Within PET-OMat-S+D3(BJ) (machine-learned potential), the (100) face of TaAs (tantalum arsenide) [I4<sub>1</sub>md, tetragonal] (5.1 Å film) is found to have a specific surface energy of 2.9 J/m^2.
Within GGA-PBE, the (110) surface of MoGeSi [I4mm] (9.3 Å film) is found to have a specific surface energy of 1.9 J/m^2.
the (010) Cd<sub>2</sub>BeSSe<sub>2</sub> surface [Imm2, orthorhombic] (6.1 Å film) was studied in PET-OMat-S (machine-learned potential), where its specific surface energy equals 0.4 J/m^2.
The (010) surface of W3Ge2Si4 [C2/m] (6.8 Å film) was studied in GGA-PBE (remark: doubtful: it includes the strain energy of another functional's geometry), where its specific surface energy equals 2.1 J/m^2.
Within PET-OMat-S (machine-learned potential), the (10-10) surface of Ba2SrPt3Sb3 [R32] (4.5 Å film) is found to have a specific surface energy of 0.5 J/m^2.
The (100) surface of monoclinic GaAlO3 [C2/m] (17.5 Å film) was studied in PET-MAD-S 1.6 (machine-learned potential), where its specific surface energy equals 0.8 J/m^2.
the (11-20) Ga<sub>2</sub>NAs surface [P3m1, trigonal] (3.6 Å film) was studied in PET-OMAD-S (machine-learned potential), where its specific surface energy equals 0.2 J/m^2.
Within GGA-PBEsol, the (10-10) intermetallic Ti<sub>2</sub>NbAl<sub>3</sub> surface [P-3m1, trigonal] (11.7 Å film) is found to have a specific surface energy of 2.1 J/m^2.
The (010) face of HfTiSi<sub>4</sub> (hafnium titanium silicide) [Amm2, orthorhombic] (3.6 Å film) was studied in GGA-PBEsol, where its specific surface energy equals 2.3 J/m^2.
Within GGA-PBEsol, the (110) TeSe surface [P4/mmm, tetragonal] (8.6 Å film) is found to have a specific surface energy of 0.2 J/m^2.
Within PBE+D3, the (11-20) face of InN (indium nitride) (9.0 Å film) (remark: doubtful: it includes the strain energy of another functional's geometry) is found to have a specific surface energy of 1.5 J/m^2.
The (010) surface of α-ScHO2 [Pnma] (6.5 Å film) was studied in MACE-MPA-0+D3(BJ) (machine-learned potential), where its specific surface energy equals 1.5 J/m^2.
Within r²SCAN+rVV10, the (100) face of Ba<sub>3</sub>Al<sub>2</sub>Si<sub>2</sub> (barium aluminum silicide) [Immm, orthorhombic] (4.3 Å film) (remark: doubtful: it includes the strain energy of another functional's geometry) is found to have a specific surface energy of 0.8 J/m^2.
Within r²SCAN, the (100) Sn<sub>2</sub>SSe surface [Pmn2<sub>1</sub>, orthorhombic] (8.2 Å film) (remark: doubtful: it includes the strain energy of another functional's geometry) is found to have a specific surface energy of 0.4 J/m^2.
the (10-10) w-BN surface [P6<sub>3</sub>mc, hexagonal] (8.8 Å film) was studied in PET-OMat-S (machine-learned potential), where its specific surface energy equals 2.0 J/m^2.
The (110) surface of Co3NiB2 [Fmm2] (7.2 Å film) was studied in GGA-PBE, where its specific surface energy equals 2.4 J/m^2.
Within TPSS, the (010) SnSiO<sub>4</sub> surface [Cmmm, orthorhombic] (16.1 Å film) (remark: doubtful: it includes the strain energy of another functional's geometry) is found to have a specific surface energy of 1.2 J/m^2.
The (11-20) surface of BAlAsSb [R3m] (5.8 Å film) was studied in GGA-PBE, where its specific surface energy equals 0.8 J/m^2.
Within GGA-PBE, the (11-20) surface of CdHgAsI [R3m] (9.2 Å film) is found to have a specific surface energy of 0.1 J/m^2.
Within rSCAN, the (11-20) face of GaAlN<sub>2</sub> (gallium aluminum nitride) [R3m, rhombohedral] (6.3 Å film) (remark: doubtful: it includes the strain energy of another functional's geometry) is found to have a specific surface energy of 2.2 J/m^2.
The (100) surface of TiNbGe2Si2 [C2] (6.4 Å film) was studied in GGA-PBE (remark: doubtful: it includes the strain energy of another functional's geometry), where its specific surface energy equals 1.7 J/m^2.
Within LDA, the (11-20) CdGeO<sub>3</sub> surface [R-3c, rhombohedral] (7.9 Å film) is found to have a specific surface energy of 1.1 J/m^2.
The (110) surface of LiAg2Cd [Fm-3m] (6.9 Å film) was studied in GGA-PBE (remark: doubtful: it includes the strain energy of another functional's geometry), where its specific surface energy equals 0.7 J/m^2.
Within GGA-PBEsol, the (10-10) intermetallic NbMo<sub>2</sub> surface [P-3m1, trigonal] (7.9 Å film) (remark: doubtful: the cells may differ in a second way, such as a distortion that only some of them made, so their differences needn't come from the stated change) is found to have a specific surface energy of 2.7 J/m^2.